First-principles data

HSE06+D3(BJ) run on B1 zinc oxide finished: calculated energy band gap = 2.54 eV [measured: ZnO (adamantine, P63mc): band gap 3.3 eV (300 K)]
r2SCAN meta-GGA run on ZrBi2CaO6 (space group R3), at 4.5 GPa finished: volume per atom = 14.3 Å³/atom
GGA-PBEsol run on InNaSe2 (space group P-3m1), -3% biaxial strain in the (0001) plane (remark: without LO-TO splitting) finished: highest Γ-point phonon frequency = 220 1/cm
GGA-PBEsol run on Sn2Zn (space group Fm-3m) finished: C11 = 78.61 GPa, C12 = 45.82 GPa, C44 = -3.63 GPa, direction-averaged Drude plasma frequency = 7.436 eV, orientation-averaged ρλ product = 11.06 10⁻¹⁶ Ω m²
HSE06+D3(BJ) run on SnTiS2Te2 (space group P3m1) finished: E_f = -0.71 eV per atom
PET-OMat-S (machine-learned potential) run on AlCuPt2 (space group I4/mmm) finished: E_f = -0.71 eV per atom
GGA-PBEsol run on Ag2Rh3Sb (space group P-3m1), -2.4% biaxial strain in the (0001) plane finished: volume per atom = 15.0 Å³/atom
SCAN+rVV10 run on AlBN2 (space group P-4m2) finished: volume per atom = 8.0 Å³/atom
r2SCAN meta-GGA run on Mo5Nb2V (space group I4/mmm) finished: resistivity ρ at 300 K = 5.0 μΩ-cm
r²SCAN+rVV10 run on Ga4Ti3HfSb4 (space group I4mm) finished: volume per atom = 19.5 Å³/atom
r2SCAN meta-GGA run on CuLiSc2O4 (space group R-3m), 1 + 1 superlattice (remark: doubtful) finished: direction-averaged hole mass mh (harmonic mean) = 5.061 m_e
DFT-LDA run on L12 Ni3Sn (space group Pm-3m) finished: D(E) averaged from about 0.2 eV below to about 0.2 eV above EF = 0.701 states/eV per atom, Fermi-surface average of vF = 1.482 10⁵ m/s